Simulation summary

Calculations on hexagonal AuZn₃ (P6₃/mmc, no. 194) with r2SCAN yield an average Bader charge of Au of -1.13 e and an average Bader charge of Zn of 0.38 e.

With r2SCAN, we obtain for tetragonal TaNb₄W₄ (I4/mmm, no. 139) an average Bader charge of Ta of 0.64 e, an average Bader charge of Nb of 0.44 e and an average Bader charge of W of -0.60 e.

Calculations on monoclinic Zn₂SnSb₃ (Cc, no. 9) with r2SCAN+rVV10 yield an average Bader charge of Zn of 0.27 e, an average Bader charge of Sn of 0.34 e and an average Bader charge of Sb of -0.29 e.

Calculations on orthorhombic RbYHgTe₃ (Cmcm, no. 63) with r2SCAN+rVV10 yield an average Bader charge of Rb of 0.80 e, an average Bader charge of Y of 1.88 e, an average Bader charge of Hg of 0.00 e and an average Bader charge of Te of -0.90 e.

Calculations on In15SnO24 (R-3) with r2SCAN yield an average Bader charge of In of 1.92 e, an average Bader charge of Sn of 2.49 e and an average Bader charge of O of -1.31 e.

With r2SCAN, we obtain for cubic LiPdAl₂ (Fm3̄m, no. 225) an average Bader charge of Li of 0.83 e, an average Bader charge of Pd of -3.51 e and an average Bader charge of Al of 1.34 e.

Calculations on monoclinic RbTl₂UBr₈ (P2/m, no. 10) with r2SCAN+rVV10 yield an average Bader charge of Rb of 0.87 e, an average Bader charge of Tl of 0.68 e, an average Bader charge of U of 2.25 e and an average Bader charge of Br of -0.56 e.

With r2SCAN, we obtain for triclinic CuAu₃Ga (P1̄, no. 2) an average Bader charge of Cu of 0.34 e, an average Bader charge of Au of -0.36 e and an average Bader charge of Ga of 0.73 e.

Calculations on Ag2CdCl4 (I-42m) with r2SCAN+rVV10 yield an average Bader charge of Ag of 0.57 e, an average Bader charge of Cd of 1.17 e and an average Bader charge of Cl of -0.58 e.

Calculations on monoclinic CaFeGe₂O₆ (P2₁/c, no. 14) with r2SCAN+U yield an average Bader charge of Ca of 1.65 e, an average Bader charge of Fe of 1.49 e, an average Bader charge of Ge of 2.46 e and an average Bader charge of O of -1.34 e.

Calculations on orthorhombic lithium superoxide (LiO₂) (Immm, no. 71) with r2SCAN yield an average Bader charge of Li of 0.91 e and an average Bader charge of O of -0.46 e.

Calculations on tetragonal Fe₄Rh₃ (I4/mmm, no. 139) with r2SCAN yield an average Bader charge of Fe of 0.37 e and an average Bader charge of Rh of -0.49 e.